Simulation summary

At the DFT-r2SCAN level, the F-43m InSb host with bismuth incorporated at 6.25% of the antimony lattice positions (9.0×10²⁰ cm⁻³) (periodically repeated neutral dopants, r2SCAN+rVV10 lattice constants of the pristine host, site symmetry -43m) (remark: not checked against measurements) shows a mean nearest-neighbor distance of Bi of 2.878 Å, a displacement of Bi from the lattice site of 0.00 Å and a mean nearest-neighbor distance of the replaced atom in the undoped host of 2.824 Å.